DFT results

r²SCAN gives KRb5SOTe (space group P4mm) (remark: doubtful) a mean clamped-ion dielectric constant of 2.964 and a mean long-wavelength refractive index of 1.722.
PBEsol predicts that AgAuZnCl4 (space group I-4) has a mean clamped-ion dielectric constant of 4.080 and a mean long-wavelength refractive index of 2.020.
PBEsol predicts that AuCuCs2Cl6 (space group I4/mmm) (remark: doubtful) has a mean clamped-ion dielectric constant of 13.19 and a mean long-wavelength refractive index of 3.632.
PBEsol predicts that Zn4MgSeTe4 (space group Imm2) (remark: doubtful) has a mean clamped-ion dielectric constant of 8.038 and a mean long-wavelength refractive index of 2.835.
r²SCAN+D3(BJ) gives Zn2AsN3 (space group Cmc21) a mean clamped-ion dielectric constant of 5.753 and a mean long-wavelength refractive index of 2.399.
r²SCAN gives NaNbSe3 (space group R-3) (remark: doubtful) a mean clamped-ion dielectric constant of 9.495 and a mean long-wavelength refractive index of 3.082.
r²SCAN+D4 gives Au2Rb6IBr3 (space group C2) (lattice fixed to that of Cs6Au2IBr3) a mean clamped-ion dielectric constant of 2.579 and a mean long-wavelength refractive index of 1.606.
PBEsol predicts that PbGe3O8 (space group R-3) (remark: doubtful) has a mean clamped-ion dielectric constant of 7.800 and a mean long-wavelength refractive index of 2.793.
r²SCAN predicts that CaSr3O4 (space group Cmmm) has a mean clamped-ion dielectric constant of 3.529 and a mean long-wavelength refractive index of 1.879.
BLYP+U gives CuAlC4N4 (space group P-43m) a mean clamped-ion dielectric constant of 2.511, a mean long-wavelength refractive index of 1.585 and a birefringence (n_e − n_o) of 0.000.
AM05 gives Mg2SiO4 (space group P-3m1) a mean clamped-ion dielectric constant of 2.812, a mean long-wavelength refractive index of 1.677 and a birefringence (n_e − n_o) of 0.025. In the lab, Mg2SiO4 (forsterite) shows a refractive index of 1.67 (at 589 nm, single value for birefringent crystal). In the lab, Mg2SiO4 (forsterite, Pnma) shows a size of the birefringence of 0.035 (at 589 nm).
r²SCAN+D3(BJ)-ATM predicts that Zr2La2O7 (space group C2/m) has a mean clamped-ion dielectric constant of 3.610 and a mean long-wavelength refractive index of 1.900.